## Cd₃Zn₂Se₄Te (space group Cm), at 6 GPa
HISS results
theoretical band gap: 2.2 eV

## Mg₂AlGa₃O₈ (space group R3̄m)
HSE06 results
theoretical band gap: 5.4 eV

## Mo₃WO₁₂ (space group Cm)
PBE0 results
theoretical band gap: 3.2 eV

## TiPt5P (space group P4/mmm), +2.25% shear strain between [110] and [001]
r2SCAN+rVV10 results
theoretical band gap: 0.0 eV

## CoCu₃ (space group C2/m)
r²SCAN results
theoretical band gap: 0.0 eV

## inverse Heusler Fe₂NiSi
vdW-DF results
theoretical band gap: 0.0 eV

## PbSiS4 (space group I-4), on the lattice of GeSiS4
AM05 results
theoretical band gap: 0.9 eV

## SnSi₃Ge₄ (space group P3m1)
PBEsol results
theoretical band gap: 0.0 eV